Task: estimate the HSE06 on r²SCAN geometries result for an O atom (bonded to 2 In, 1 Ga and 1 Zn; 2.87 Å from the defect) at an O vacancy holding two H (charge +2; as one H on metal and a hydroxyl; the missing O was bonded to 2 Ga and 1 Zn; nearest metals Ga at 1.9 Å, Ga at 1.9 Å, Zn at 2.6 Å, In at 3.6 Å and Ga at 3.8 Å) in low-density non-crystalline InGaZnO4 (mass density 5.24 g/cm³) (remark: such values missed their lab check; a learned potential made the glass).
Answer: C_Q(¹⁷O) -2.28 MHz

Task: estimate the LAK on r²SCAN geometries result for an O atom (bonded to 4 Zn; 3.08 Å from the defect) at interstitial H (charge -1; as H on metal; nearest metals Zn at 1.6 Å, Zn at 1.9 Å, In at 2.9 Å, Zn at 3.0 Å and Zn at 3.0 Å) in amorphous In-Zn oxide (In:Zn = 1:3) (remark: such values missed their lab check; a learned potential made the glass; usually not the lowest form at this charge; the sign means little, as η is near 1).
Answer: C_Q(¹⁷O) 2.19 MHz

Q: What does LAK on r²SCAN geometries give for an O atom (bonded to 1 In, 1 Ga and 1 Zn at 1.86 to 2.22 Å) in amorphous InGaZnO_x (In/Ga/Zn molar ratio 2/1/3) (pristine, quenched model 2) (remark: such values missed their lab check; a learned potential made the glass)?
A: The C_Q(¹⁷O) is 4.18 MHz.

Q: What does HSE06 on r²SCAN geometries give for an O atom (bonded to 1 Ga and 2 Zn; 2.67 Å from the defect) at interstitial H (charge -1; as a hydroxyl; nearest metals Zn at 2.4 Å, Zn at 2.5 Å, Zn at 2.6 Å, Ga at 2.6 Å and Zn at 3.0 Å) in amorphous InGaZnO_x (In/Ga/Zn molar ratio 1/3/6) (remark: such values missed their lab check; a learned potential made the glass; metals trap two of the electrons, and in HSE06 such forms are almost never as stable as charge +1; includes a lasting rearrangement of the glass)?
A: The C_Q(¹⁷O) is -4.24 MHz.

Task: estimate the r2SCAN result for an O atom (bonded to 1 In and 2 Ga at 1.82 to 2.19 Å) in a-InGaO (In:Ga = 1:1) (pristine, quenched model 1) (remark: such values missed their lab check; a learned potential made the glass).
Answer: C_Q(¹⁷O) 6.79 MHz and electric field gradient asymmetry parameter 0.20

Task: estimate the LAK on r²SCAN geometries result for an O atom (bonded to 3 In and 1 Ga; 3.96 Å from the defect) at an O vacancy holding one H (charge -1; as H on metal; the missing O was bonded to 1 In and 3 Ga; nearest metals In at 2.0 Å, Ga at 2.1 Å, Ga at 2.2 Å, Ga at 2.4 Å and Ga at 3.2 Å) in a-InGaO (In:Ga = 1:2) (remark: such values missed their lab check; a learned potential made the glass; metals trap two of the electrons, and in HSE06 such forms are almost never as stable as charge +1).
Answer: C_Q(¹⁷O) 1.34 MHz

Q: What does LAK on r²SCAN geometries give for an O atom (bonded to 1 Ga and 2 Zn at 1.85 to 2.00 Å) in amorphous In-Ga-Zn oxide (In:Ga:Zn = 2:2:1) (defect-free, quenched sample 7) (remark: such values missed their lab check; a learned potential made the glass)?
A: The C_Q(¹⁷O) is 3.09 MHz.

Q: What does HSE06 on r²SCAN geometries give for an O atom (bonded to 1 Ga and 3 Zn; 2.99 Å from the defect) at an O vacancy holding one H (charge -1; as H on metal; the missing O was bonded to 1 In, 1 Ga and 2 Zn; nearest metals Ga at 1.5 Å, In at 1.9 Å, Zn at 2.2 Å, In at 3.0 Å and In at 3.6 Å) in amorphous InGaZnO_x (In/Ga/Zn molar ratio 2/1/2) (remark: such values missed their lab check; a learned potential made the glass; metals trap two of the electrons, and in HSE06 such forms are almost never as stable as charge +1)?
A: The C_Q(¹⁷O) is -4.02 MHz.

Q: What does LAK on r²SCAN geometries give for an O atom (of a hydroxyl; neighbours Zn at 1.97 Å (which has 4 O), In at 2.28 Å (6 O), In at 2.45 Å (6 O); H at 0.992 Å; 0.99 Å from the defect) at interstitial H (charge -1; as a hydroxyl; nearest metals In at 2.6 Å, Zn at 2.6 Å, In at 2.7 Å, In at 2.8 Å and Zn at 2.9 Å) in amorphous In-Ga-Zn oxide (In:Ga:Zn = 10:1:1) (remark: such values missed their lab check; a learned potential made the glass; it may ionize in a larger cell; metals trap two of the electrons, and in HSE06 such forms are almost never as stable as charge +1)?
A: The C_Q(¹⁷O) is -5.06 MHz and the electric field gradient asymmetry parameter is 0.38.

Task: estimate the r2SCAN result for an O atom (bonded to 4 In; 3.51 Å from the defect) at an O vacancy (charge +2; the missing O was bonded to 4 In; nearest metals In at 2.1 Å, In at 2.2 Å, In at 2.4 Å, In at 2.8 Å and In at 3.6 Å) in a-InZnO (In:Zn = 5:1) (remark: such values missed their lab check; a learned potential made the glass).
Answer: C_Q(¹⁷O) 2.44 MHz and electric field gradient asymmetry parameter 0.69

Task: estimate the r2SCAN result for an O atom (bonded to 1 In, 1 Ga and 1 Zn; 2.39 Å from the defect) at an O vacancy (charge +2; the missing O was bonded to 2 In and 1 Ga; nearest metals Ga at 2.2 Å, In at 2.5 Å, In at 2.6 Å, Ga at 3.1 Å and In at 3.4 Å) in amorphous InGaZnO_x (In/Ga/Zn molar ratio 1/4/1) (remark: such values missed their lab check; a learned potential made the glass).
Answer: C_Q(¹⁷O) 5.23 MHz and electric field gradient asymmetry parameter 0.32

Task: estimate the r2SCAN result for an O atom (bonded to 4 In at 2.09 to 2.24 Å) in amorphous InGaZnO_x (In/Ga/Zn molar ratio 5/1/3) (pristine, quenched model 2) (remark: such values missed their lab check; a learned potential made the glass).
Answer: C_Q(¹⁷O) 1.98 MHz and electric field gradient asymmetry parameter 0.62

Task: estimate the HSE06 on r²SCAN geometries result for an O atom (bonded to 2 In and 2 Zn; 3.92 Å from the defect) at interstitial H (charge +1; as a hydroxyl; nearest metals In at 2.5 Å, In at 2.6 Å, In at 2.9 Å, In at 3.2 Å and Zn at 3.2 Å) in amorphous In-Zn oxide (In:Zn = 1:1) (remark: such values missed their lab check; a learned potential made the glass; includes a lasting rearrangement of the glass).
Answer: C_Q(¹⁷O) 1.79 MHz

Q: What does HSE06 on r²SCAN geometries give for an O atom (bonded to 2 In and 2 Zn at 1.99 to 2.30 Å) in amorphous In-Ga-Zn oxide (In:Ga:Zn = 4:2:3) (defect-free, quenched sample 4) (remark: such values missed their lab check; a learned potential made the glass)?
A: The C_Q(¹⁷O) is 3.15 MHz.

Task: estimate the r²SCAN with semicore states result for an O atom (bonded to 3 In at 2.02 to 2.11 Å) in amorphous In2O3 (pristine, quenched model 1) (remark: such values missed their lab check; a learned potential made the glass).
Answer: C_Q(¹⁷O) 4.76 MHz

Task: estimate the r2SCAN result for an O atom (bonded to 3 Ga; 2.92 Å from the defect) at an O vacancy (charge 0; the missing O was bonded to 3 Ga; nearest metals Ga at 1.2 Å, Ga at 1.9 Å, Ga at 2.5 Å, Ga at 3.3 Å and Ga at 3.4 Å) in amorphous Ga2O3 (remark: such values missed their lab check; a learned potential made the glass; includes a lasting rearrangement of the glass).
Answer: C_Q(¹⁷O) 5.39 MHz and electric field gradient asymmetry parameter 0.65

Q: What does LAK on r²SCAN geometries give for an O atom (bonded to 2 Ga at 1.77 to 1.79 Å) in a-GaZnO (Ga:Zn = 5:1) (pristine, quenched model 1) (remark: such values missed their lab check; a learned potential made the glass)?
A: The C_Q(¹⁷O) is 5.17 MHz.

Task: estimate the HSE06 on r²SCAN geometries result for an O atom (bonded to 1 Ga and 3 Zn at 1.83 to 2.07 Å) in a-GaZnO (Ga:Zn = 1:2) (pristine, quenched model 1) (remark: such values missed their lab check; a learned potential made the glass).
Answer: C_Q(¹⁷O) 1.65 MHz

Q: What does LAK on r²SCAN geometries give for an O atom (bonded to 3 In; 2.88 Å from the defect) at an O vacancy (charge +2; the missing O was bonded to 3 In and 1 Zn; nearest metals In at 2.4 Å, Zn at 2.5 Å, In at 2.6 Å, In at 2.6 Å and In at 3.4 Å) in amorphous InGaZnO_x (In/Ga/Zn molar ratio 2/1/1) (remark: such values missed their lab check; a learned potential made the glass)?
A: The C_Q(¹⁷O) is 6.06 MHz.

Q: What does HSE06 on r²SCAN geometries give for an O atom (bonded to 1 In, 1 Ga and 2 Zn; 3.95 Å from the defect) at interstitial H (charge -1; as a hydroxyl; nearest metals In at 2.5 Å, In at 2.6 Å, Zn at 2.6 Å, Zn at 2.8 Å and In at 2.9 Å) in amorphous InGaZnO_x (In/Ga/Zn molar ratio 1/1/2) (remark: such values missed their lab check; a learned potential made the glass; metals trap two of the electrons, and in HSE06 such forms are almost never as stable as charge +1)?
A: The C_Q(¹⁷O) is 2.81 MHz.

Q: What does LAK on r²SCAN geometries give for an O atom (neighbours Ga at 1.86 Å (which has 4 O), Ga at 1.99 Å (4 O), Zn at 2.00 Å (4 O), In at 2.38 Å (5 O); 2.38 Å from the defect) at an O vacancy holding one H (charge +1; as H on metal; the missing O was bonded to 2 In and 1 Ga; nearest metals Ga at 1.8 Å, In at 2.1 Å, In at 2.2 Å, Ga at 3.1 Å and Ga at 3.2 Å) in amorphous InGaZnO_x (In/Ga/Zn molar ratio 1/3/2) (remark: such values missed their lab check; a learned potential made the glass)?
A: The C_Q(¹⁷O) is -2.79 MHz and the electric field gradient asymmetry parameter is 0.50.

Task: estimate the r2SCAN result for an O atom (bonded to 1 In and 3 Zn at 1.99 to 2.08 Å) in a-InZnO (In:Zn = 1:5) (pristine, quenched model 1) (remark: such values missed their lab check; a learned potential made the glass).
Answer: C_Q(¹⁷O) -2.72 MHz and electric field gradient asymmetry parameter 0.22

Q: What does HSE06 on r²SCAN geometries give for an O atom (bonded to 1 In and 2 Ga; 3.18 Å from the defect) at an O vacancy (charge 0; the missing O was bonded to 1 In and 2 Ga; nearest metals Ga at 1.6 Å, Ga at 1.9 Å, In at 2.0 Å, Ga at 3.2 Å and In at 3.2 Å) in a-InGaO (In:Ga = 3:1) (remark: such values missed their lab check; a learned potential made the glass)?
A: The C_Q(¹⁷O) is -4.08 MHz.

Q: What does HSE06 on r²SCAN geometries give for an O atom (bonded to 3 Ga at 1.88 to 1.94 Å) in a-GaZnO (Ga:Zn = 2:1) (pristine, quenched model 2) (remark: such values missed their lab check; a learned potential made the glass)?
A: The C_Q(¹⁷O) is 6.25 MHz.

Task: estimate the HSE06 on r²SCAN geometries result for an O atom (bonded to 2 In and 2 Zn; 3.61 Å from the defect) at an O vacancy holding two H (charge +2; as one H on metal and a hydroxyl; the missing O was bonded to 1 In and 3 Zn; nearest metals In at 2.0 Å, Zn at 2.1 Å, Zn at 2.3 Å, Zn at 2.8 Å and Zn at 3.1 Å) in amorphous InGaZnO_x (In/Ga/Zn molar ratio 3/1/1) (remark: such values missed their lab check; a learned potential made the glass).
Answer: C_Q(¹⁷O) -1.46 MHz

Q: What does LAK on r²SCAN geometries give for an O atom (bonded to 1 In, 1 Ga and 2 Zn; 3.65 Å from the defect) at interstitial H (charge -1; as a hydroxyl; nearest metals Zn at 2.4 Å, Zn at 2.4 Å, In at 2.6 Å, In at 2.7 Å and In at 2.9 Å) in amorphous InGaZnO_x (In/Ga/Zn molar ratio 3/1/2) (remark: such values missed their lab check; a learned potential made the glass; the structure isn't a minimum in HSE06; it may ionize in a larger cell; metals trap two of the electrons, and in HSE06 such forms are almost never as stable as charge +1; includes a lasting rearrangement of the glass)?
A: The C_Q(¹⁷O) is 3.01 MHz.

Task: estimate the HSE06 on r²SCAN geometries result for an O atom (bonded to 3 In; 3.28 Å from the defect) at an O vacancy holding one H (charge +1; as H on metal; the missing O was bonded to 1 In and 2 Ga; nearest metals Ga at 1.7 Å, In at 2.0 Å, Ga at 2.8 Å, Ga at 2.9 Å and Ga at 3.3 Å) in amorphous InGaZnO_x (In/Ga/Zn molar ratio 2/3/1) (remark: such values missed their lab check; a learned potential made the glass).
Answer: C_Q(¹⁷O) 3.21 MHz

Q: What does HSE06 on r²SCAN geometries give for an O atom (bonded to 4 Ga; 2.63 Å from the defect) at interstitial H (charge +1; as a hydroxyl; nearest metals Ga at 2.4 Å, Ga at 2.5 Å, In at 2.7 Å, Ga at 2.8 Å and Ga at 3.0 Å) in a-InGaO (In:Ga = 1:5) (remark: such values missed their lab check; a learned potential made the glass)?
A: The C_Q(¹⁷O) is -2.81 MHz.